DFT results

With DD-r2SCAN, we obtain for Rh on Ga's site in zinc-blende GaP (F-43m) (in its lowest form at each charge) (remark: the spin is unsure; not checked against measurements) a lowest principal value of the force dipole tensor at defect charge q = 0 (positive when it dilates the crystal) of -8.3 eV, an intermediate principal elastic dipole component, charge 0 (sign convention: positive = expansive) of -7.7 eV and a highest principal component of the elastic dipole tensor, P_max (charge state 0, positive for expansion of the host) of 6.5 eV. With r2SCAN+rVV10, we obtain for the band of the bend of CH bonded to two C and two Ru (mixed with the bend of CH bonded to two C and Ru; C-C stretch of CH bonded to two C and Ru; the 2nd highest in wavenumber of 3 such; one mode per cell) at the reacting site after the step RuCp2 → C10H9Ru* + H* (RuCp2 dissociates at a C-H bond of a ring) on bare Ru(0001) (1.0 nm² cell) (remark: such values missed their lab check in r2SCAN+rVV10; the product may have lower forms) an ω_harm of 1048 1/cm. Calculations on a C atom (in C8H13Pt; bonded to 3 H and Pt; one of 2 alike) of the adsorbed product of the step Pt(MeCp)Me3 → Pt(MeCp)Me2* + Me* on bare Al(111) (coverage 0.91 per nm²) with r2SCAN on r2SCAN+rVV10 geometries (remark: the product may have lower forms) yield a ground-state Bader charge of C of -0.08 e, a QTAIM charge of C in the presence of the core hole, including the hole's charge of -1.08 e and a number of electrons gained by the adsorbate on core-hole formation from Bader analysis, which overestimates the charge transfer of 0.45. With DD-r2SCAN, we obtain for aluminum at the hafnium position next to aluminum at the hafnium position in monoclinic hafnium dioxide (total spin moment of 0 μB in the 0 charge state and 1 μB in the -1 charge state, with a metastable structure in the -1 charge state) (remark: one charge is never the lowest (negative U)) a charge-state transition level (0/−) referenced to the VBM of 2.67 eV and a charge-state transition level (0/−) under the CBM of 3.91 eV.